Calculations on La3AuGa3Ge2(10-10) (P-62m) (film 18.9 angstroms in thickness) with r²SCAN+D3(BJ)-ATM+SOC yield a work function Φ of 2.48 eV. Calculations on D022 niobium trialuminide(100) (I4/mmm) (film 9.6 angstroms in thickness) with HSE06 yield a work function Φ of 4.36 eV.